When Zn2Fe3CrO8 in R-3m (at 600 K) is calculated with r2SCAN+U, the lattice component of thermal conductivity (κl) is 9.8 W/m-K, the κL (isotopically pure) is 9.9 W/m-K, the phonon thermal conductivity κph in grains of size 100 nm is 5.6 W/m-K, the thermal diffusivity due to phonons is 2.7 mm²/s, the heat capacity at constant volume (Cv) is 3.62 MJ/(m³ K) and the heat-capacity-weighted relative anharmonic linewidth (% of phonon frequency) is 3.2.

We ran r2SCAN+U on ZnCoSnO4 in Imma (at 600 K) and found that its κph ∥ a is 8.4 W/m-K, its κL along b is 11 W/m-K and its c-axis phonon thermal conductivity kph is 9.0 W/m-K.

We ran r2SCAN on Ba2Cu7(AsO4)6 in P-1 (at 300 K) and found that its lattice component of thermal conductivity (κl) is 1.9 W/m-K, its κL (isotopically pure) is 1.9 W/m-K, its phonon thermal conductivity κph in grains of size 100 nm is 1.5 W/m-K, its thermal diffusivity due to phonons is 0.78 mm²/s, its heat capacity at constant volume (Cv) is 2.42 MJ/(m³ K) and its heat-capacity-weighted relative anharmonic linewidth (% of phonon frequency) is 3.0.

We ran r2SCAN on BiAlRhO6 in P-31c (at 600 K) and found that its lattice component of thermal conductivity (κl) is 5.4 W/m-K, its κL (isotopically pure) is 5.4 W/m-K, its phonon thermal conductivity κph in grains of size 100 nm is 4.0 W/m-K, its thermal diffusivity due to phonons is 1.6 mm²/s, its heat capacity at constant volume (Cv) is 3.47 MJ/(m³ K) and its heat-capacity-weighted relative anharmonic linewidth (% of phonon frequency) is 2.5.

When TbSF in P4/nmm (at 300 K) is calculated with r2SCAN, the κph ∥ a is 5.7 W/m-K, the κL along b is 5.7 W/m-K and the c-axis phonon thermal conductivity kph is 4.6 W/m-K.

When NbNiIn in F-43m (at 300 K) is calculated with r2SCAN, the lattice component of thermal conductivity (κl) is 15 W/m-K, the κL (isotopically pure) is 16 W/m-K, the phonon thermal conductivity κph in grains of size 100 nm is 9.1 W/m-K, the thermal diffusivity due to phonons is 7.0 mm²/s, the heat capacity at constant volume (Cv) is 2.19 MJ/(m³ K) and the heat-capacity-weighted relative anharmonic linewidth (% of phonon frequency) is 0.75.

We ran r2SCAN on Sm2Ta2O7Cl2 in C2/m (at 600 K) and found that its lattice component of thermal conductivity (κl) is 3.1 W/m-K, its κL (isotopically pure) is 3.1 W/m-K, its phonon thermal conductivity κph in grains of size 100 nm is 2.6 W/m-K, its thermal diffusivity due to phonons is 1.1 mm²/s, its heat capacity at constant volume (Cv) is 2.69 MJ/(m³ K) and its heat-capacity-weighted relative anharmonic linewidth (% of phonon frequency) is 4.3.

We ran r2SCAN on In4GeS3 in I4/mmm (at 300 K) (remark: metallic, and in good metals electrons carry most of the heat; the lattice part leaves out scattering by electrons, so may be too high) and found that its lattice component of thermal conductivity (κl) is 1.8 W/m-K, its κL (isotopically pure) is 1.8 W/m-K, its phonon thermal conductivity κph in grains of size 100 nm is 1.4 W/m-K, its thermal diffusivity due to phonons is 0.98 mm²/s, its heat capacity at constant volume (Cv) is 1.81 MJ/(m³ K) and its heat-capacity-weighted relative anharmonic linewidth (% of phonon frequency) is 6.9.

We ran r2SCAN+U on BiNiB3O7 in Aem2 (at 600 K) and found that its lattice component of thermal conductivity (κl) is 5.6 W/m-K, its κL (isotopically pure) is 5.7 W/m-K, its phonon thermal conductivity κph in grains of size 100 nm is 4.3 W/m-K, its thermal diffusivity due to phonons is 1.5 mm²/s, its heat capacity at constant volume (Cv) is 3.78 MJ/(m³ K) and its heat-capacity-weighted relative anharmonic linewidth (% of phonon frequency) is 2.3.

When BiB2O4(OH) in P31 (at 300 K) is calculated with r2SCAN, the lattice component of thermal conductivity (κl) is 1.3 W/m-K, the κL (isotopically pure) is 1.3 W/m-K, the phonon thermal conductivity κph in grains of size 100 nm is 1.2 W/m-K, the thermal diffusivity due to phonons is 0.54 mm²/s, the heat capacity at constant volume (Cv) is 2.38 MJ/(m³ K) and the heat-capacity-weighted relative anharmonic linewidth (% of phonon frequency) is 4.0.

We ran r2SCAN on Tl2Au4S3 in Pmmn (at 300 K) and found that its κph ∥ a is 0.78 W/m-K, its κL along b is 0.29 W/m-K and its c-axis phonon thermal conductivity kph is 0.36 W/m-K.

When Hf2ZrN4 in Cmcm (at 300 K) is calculated with r2SCAN, the κph ∥ a is 20 W/m-K, the κL along b is 9.9 W/m-K and the c-axis phonon thermal conductivity kph is 8.4 W/m-K.

When AgPt2Se3 in P-3m1 (at 300 K) is calculated with r2SCAN, the lattice component of thermal conductivity (κl) is 2.1 W/m-K, the κL (isotopically pure) is 2.1 W/m-K, the phonon thermal conductivity κph in grains of size 100 nm is 1.6 W/m-K, the thermal diffusivity due to phonons is 1.1 mm²/s, the heat capacity at constant volume (Cv) is 1.90 MJ/(m³ K) and the heat-capacity-weighted relative anharmonic linewidth (% of phonon frequency) is 1.5.

When ZnPt3O6 in Cmmm (at 300 K) is calculated with r2SCAN, the κph ∥ a is 22 W/m-K, the κL along b is 16 W/m-K and the c-axis phonon thermal conductivity kph is 27 W/m-K.

When Ba2SiO2S2 in P21/m (at 600 K) is calculated with r2SCAN, the κph ∥ a is 0.93 W/m-K, the κL along b is 1.6 W/m-K and the c-axis phonon thermal conductivity kph is 0.92 W/m-K.

We ran r2SCAN on Ti2AlN in P63/mmc (at 600 K) (remark: metallic, and in good metals electrons carry most of the heat; by r2SCAN, their part is 41 W/(m K) at 300 K; the lattice part leaves out scattering by electrons, so may be too high) and found that its κph ∥ a is 20 W/m-K, its κL along b is 20 W/m-K and its c-axis phonon thermal conductivity kph is 11 W/m-K.